DFT results

Within RPBE, ordinary In–O bond in the vicinity of the interface of amorphous SiO₂ on amorphous InGaZnO₄ (1.8 Å into the amorphous InGaZnO4 from interface 1, total charge 0, reaction: among the atoms of In-O + HF, a step that breaks In-O, In-O, Zn-O, Zn-F, Zn-O and O-H and forms In-O, In-F, Zn-O, Zn-O and O-H) (remark: one path at one site in one model; a more direct path may be much lower; may include a change elsewhere in the stack; not checked against measurements) is found to have an E_TS relative to neutral site + HF(g) of 1.63 eV.

Within RPBE, a normal Ge-Ge bond near the interface between nitrided GeO₂ and Ge(001) (1.1 Å into the Ge from interface 2, total charge 0, reaction: among the atoms of Ge-Ge + HF, a step that breaks Ge-Ge and F-H and forms Ge-H, Ge-H and Ge-F) (remark: one path at one site in one model; a more direct path may be much lower; not checked against measurements) is found to have an E_TS relative to neutral site + HF(g) of 2.21 eV.

Within HSE, an O vacancy near the interface of HfO₂/SiO₂ on Si(001) (2.6 Å into the amorphous SiO2 from interface 1, the upper (001) face of Si against SiO2, total charge 0, reaction: among the atoms of Si-Si + HF, a step that breaks F-H and forms Hf-O, O-Hf, Si-H and Si-F) (remark: one path at one site in one model; a more direct path may be much lower; not checked against measurements) is found to have an E_TS relative to neutral site + HF(g) of 1.26 eV.

Within r²SCAN+rVV10, a regular Al-O bond near the interface of amorphous Al2O3 on amorphous In3GaZn2O8 (2.8 Å into the amorphous Al2O3 from interface 2, total charge 0, reaction: among the atoms of Al-O + HF, a step that breaks O-Al, Al-O, Al-O and O-H and forms Al-O, Al-O and O-H) (remark: one path at one site in one model; a more direct path may be much lower; an end point may not be fully relaxed; more than one step, with one saddle converged; not checked against measurements) is found to have an E_TS relative to neutral site + HF(g) of 0.11 eV.

a regular Si-N bond near the interface of nitrided SiO2 on Si(001) (1.5 Å into the amorphous SiO2 from interface 1, total charge 0, reaction: Si-N + HF → Si-F + H-N) was studied in HISS (remark: one path at one site in one model; may include a change elsewhere in the stack; more than one step, with one saddle converged; not checked against measurements), where its E_TS relative to neutral site + HF(g) equals 1.09 eV.

ordinary Al–O bond in the vicinity of the interface of amorphous Al₂O₃ on amorphous InGaZnO₄ (0.3 Å into the amorphous InGaZnO4 from interface 1, total charge 0, reaction: among the atoms of Al-O + HF, a step that breaks In-O, In-O, In-O, In-O, In-O, O-Al and O-H and forms In-F, In-O, In-O, In-O, In-O, O-Al and O-H) was studied in HISS (remark: one path at one site in one model; a more direct path may be much lower; may include a change elsewhere in the stack; not checked against measurements), where its E_TS relative to neutral site + HF(g) equals 1.28 eV.

a regular Si-N bond near the interface of Si2N2O on Si(001) (2.2 Å into the amorphous Si2N2O from interface 1, total charge 0, reaction: Si-N + HF → Si-F + H-N) was studied in RPBE (remark: one path at one site in one model; the bonds that change differ from those named; may include a change elsewhere in the stack; more than one step, with one saddle converged; not checked against measurements), where its E_TS relative to neutral site + HF(g) equals 2.07 eV.

a regular As-As bond near the interface of Al2O3 on As-terminated In0.5Ga0.5As(001) (1.2 Å into the In0.5Ga0.5As from interface 1, the upper As-terminated (001) face of In0.5Ga0.5As against Al2O3, total charge 0, reaction: among the atoms of As-As + HF, a step that breaks As-As, Al-O and F-H and forms As-As, As-H, Al-F and Al-F) was studied in HISS (remark: one path at one site in one model; a more direct path may be much lower; an end point may not be fully relaxed; not checked against measurements), where its E_TS relative to neutral site + HF(g) equals 0.16 eV.

Within r²SCAN, an O vacancy near the interface of monoclinic-phase HfO₂(001) on an amorphous SiO₂ layer (2.2 Å into the amorphous SiO2 from interface 1, total charge 0, reaction: among the atoms of Si-Si + HF, a step that breaks Hf-F, O-Si, Si-F, Si-O and Si-H and forms Si-H and Si-F) (remark: one path at one site in one model; a more direct path may be much lower; not checked against measurements) is found to have an E_TS relative to neutral site + HF(g) of -1.42 eV.

a regular Si-N bond near the interface of nitrided SiO2 on 4H-SiC(11-20) (0.8 Å into the 4H-SiC from interface 1, total charge 0, reaction: among the atoms of Si-N + HF, a step that breaks F-H and forms Si-F and N-H) was studied in HISS (remark: one path at one site in one model; a more direct path may be much lower; not checked against measurements), where its E_TS relative to neutral site + HF(g) equals 1.74 eV.

Within r²SCAN+rVV10, ordinary Hf–O bond in the vicinity of the interface of amorphous HfO₂ on amorphous InGaZn₄O₇ (1.7 Å into the amorphous HfO2 from interface 2, total charge 0, reaction: among the atoms of Hf-O + HF, a step that breaks In-F, Zn-F, Hf-O, Hf-O and O-H and forms Zn-O, O-H, Hf-F and Hf-F) (remark: one path at one site in one model; a more direct path may be much lower; may include a change elsewhere in the stack; not checked against measurements) is found to have an E_TS relative to neutral site + HF(g) of 1.13 eV.

near-interface O vacancy in Si₄O₅N₂/Si(001) (0.3 Å into the amorphous Si4O5N2 from interface 1, total charge 0, reaction: Si-Si + HF → Si-F + H-Si) was studied in r²SCAN (remark: one path at one site in one model; not checked against measurements), where its E_TS relative to neutral site + HF(g) equals 1.10 eV and its energy of the final state with respect to the neutral site plus free HF equals -1.59 eV.